First-principles data

Formula, System, Theory, Remark, Result
a free-standing (-201) film of 6 cation layers cut from β (C2/m) Ga2O3, "indexed on a 12.2 × 3.0 × 5.8 Å cell, 2×1 cell, with 1 × (O replaced by 2 F) on each face per 45 Å² cell", r2SCAN on r2SCAN+rVV10 geometries, not checked against measurements, "surface energy σ (mean of both faces, relative to the crystal and free HF and H2O at 0 K) 0.4 J m-2; energy relative to the bulk β (C2/m) phase and free HF and H2O at 0 K 93.9 meV per cation; substitution energy per O replaced with 2 F, relative to the clean slab, with HF as reactant and H2O as by-product (negative if exothermic) -1.896 eV; absolute vacuum-level difference between the two surfaces 0.00 eV"
amorphous Al2O3 with 7.2 OH per nm², "C atom (bonded to 2 H and 2 C; one of 2 alike) of intact adsorbed trimethyl(pyrrolidino)silane, coverage 0.90 per nm²", r2SCAN ΔSCF on r2SCAN+rVV10 geometries, "its lab check passed, but had no case like this; one small patch, and a learned potential made the glass; the surface is metastable, as it has a lower form; a bond of the surface opens", "EB(C 1s) (adsorbate-free surface E_vac = 0, calibrated to one experimental line) 290.61 eV"